Computed values

At the RPBE + transition-state theory with r2SCAN vibrations level, the Si vacancy on Ni/Si-terminated fluorite NiSi2(331) (without reconstruction, thermodynamically most stable termination) (remark: the same calculation in r2SCAN missed its lab check on pure metals' adatoms; this ideal face wouldn't be stable in equilibrium) shows a lg D$_{defect}$ (D in cm²/s, 300 °C, ⊥ [$\bar{1}$10]) of -13.4.
At the PBEsol + transition-state theory with r2SCAN vibrations level, interstitial Mo in Mo5Si3 in I4/mcm (remark: the same calculation in r2SCAN missed its lab check on diffusion in compounds; its lowest form is Mo on Si's site plus Si interstitial) shows a base-10 logarithm of the c-axis defect diffusivity in cm²/s at 300 °C of -14.5.
According to PBEsol + transition-state theory with r2SCAN vibrations, the Zr vacancy in orthorhombic ZrSi in Cmcm (remark: the same calculation in r2SCAN missed its lab check on diffusion in compounds; a lower path may exist) has a lg D of the migrating defect in the [010] direction (b axis), D in cm² s⁻¹, 300 °C of -41.6.
According to r2SCAN + transition-state theory with r2SCAN vibrations, an adsorbed Si atom on Ni/Si-terminated NiSi(010) (MnP type) (ideal bulk-truncated surface) (remark: this method missed its lab check on pure metals' adatoms; its lowest form is Si on Ni's site plus Ni adatom; this ideal face wouldn't be stable in equilibrium) has a lg D$_{defect}$ (D in cm²/s, 300 °C, ⊥ [100]) of -10.2.
According to r2SCAN + transition-state theory with r2SCAN vibrations, the vanadium vacancy in hexagonal VSi$_2$ in P6$_2$22 (remark: this method missed its lab check on diffusion in compounds; a lower path may exist; uses lower magnetic states in which it wasn't relaxed) has a lg D of the defect itself, ⊥ c, 300 °C, D in cm² s⁻¹ of -42.2.
According to PBEsol + transition-state theory with r2SCAN vibrations, V_Pt–V_Si complex in tetragonal Pt$_2$Si in I4/mmm (remark: the same calculation in r2SCAN missed its lab check on diffusion in compounds; a lower path may exist) has a base-10 logarithm of the c-axis defect diffusivity in cm²/s at 300 °C of -12.6.
At the r2SCAN + transition-state theory with r2SCAN vibrations level, substitutional W on the Al sublattice paired with a single Al vacancy in hexagonal WAl$_5$ in P6$_3$22 (remark: this method missed its lab check on diffusion in compounds; a lower path may exist) shows a base-10 logarithm of the c-axis defect diffusivity in cm²/s at 300 °C of -23.0.
At the RPBE + transition-state theory with r2SCAN vibrations level, the Al adatom on Al-terminated D023 Al3Zr(110) (without reconstruction, thermodynamically most stable termination) (remark: the same calculation in r2SCAN missed its lab check on pure metals' adatoms) shows a lg D$_{defect}$ (D in cm²/s, 300 °C, along [$\bar{1}$10]) of -7.8, a log10 of the surface diffusion coefficient for mass transport times layer thickness, δD_s in cm³/s, at 100 °C along [$\bar{1}$10] for the stoichiometric crystal of -22.9, a log10 of the surface diffusion coefficient for mass transport times layer thickness, δD_s in cm³/s, at 300 °C along [$\bar{1}$10] for the stoichiometric crystal of -17.9 and a log10 of the surface diffusion coefficient for mass transport times layer thickness, δD_s in cm³/s, at 400 °C along [$\bar{1}$10] for the stoichiometric crystal of -16.6.
According to PBEsol + transition-state theory with r2SCAN vibrations, the Rh adatom on Al/Rh-terminated CsCl-type RhAl(211) (ideal cut) (remark: the same calculation in r2SCAN missed its lab check on pure metals' adatoms; this ideal face wouldn't be stable in equilibrium) has a lg D$_{defect}$ (D in cm²/s, 300 °C, along [01$\bar{1}$]) of -18.8, a log10 of the surface diffusion coefficient for mass transport times layer thickness, δD_s in cm³/s, at 100 °C along [01$\bar{1}$] for the stoichiometric crystal of -52.0, a log10 of the surface diffusion coefficient for mass transport times layer thickness, δD_s in cm³/s, at 300 °C along [01$\bar{1}$] for the stoichiometric crystal of -36.8 and a log10 of the surface diffusion coefficient for mass transport times layer thickness, δD_s in cm³/s, at 400 °C along [01$\bar{1}$] for the stoichiometric crystal of -32.6.
According to r2SCAN + transition-state theory with r2SCAN vibrations, the Sc adatom on Al/Sc-terminated L12 Al3Sc(211) (ideal cut, lowest-energy termination) (remark: this method missed its lab check on pure metals' adatoms; uses lower magnetic states in which it wasn't relaxed) has a lg D$_{defect}$ (D in cm²/s, 300 °C, along [01$\bar{1}$]) of -3.9, a log10 of the surface diffusion coefficient for mass transport times layer thickness, δD_s in cm³/s, at 100 °C along [01$\bar{1}$] for the stoichiometric crystal of -31.1, a log10 of the surface diffusion coefficient for mass transport times layer thickness, δD_s in cm³/s, at 300 °C along [01$\bar{1}$] for the stoichiometric crystal of -23.8 and a log10 of the surface diffusion coefficient for mass transport times layer thickness, δD_s in cm³/s, at 400 °C along [01$\bar{1}$] for the stoichiometric crystal of -21.8.
According to r2SCAN + transition-state theory with r2SCAN vibrations, the Al surface vacancy on CsCl-structured NiAl(110) with mixed Al–Ni termination (ideal bulk-truncated surface) (remark: this method missed its lab check on pure metals' adatoms) has a lg D$_{defect}$ (D in cm²/s, 300 °C, along [001]) of -12.6, a log10 of the surface diffusion coefficient for mass transport times layer thickness, δD_s in cm³/s, at 100 °C along [001] for the stoichiometric crystal of -48.8, a log10 of the surface diffusion coefficient for mass transport times layer thickness, δD_s in cm³/s, at 300 °C along [001] for the stoichiometric crystal of -35.2 and a log10 of the surface diffusion coefficient for mass transport times layer thickness, δD_s in cm³/s, at 400 °C along [001] for the stoichiometric crystal of -31.5.
At the RPBE + transition-state theory with r2SCAN vibrations level, V_Ni–V_Si complex in orthorhombic Ni$_2$Si in Pnma (remark: the same calculation in r2SCAN missed its lab check on diffusion in compounds; a lower path may exist) shows a lg D of the migrating defect in the [010] direction (b axis), D in cm² s⁻¹, 300 °C of -10.8.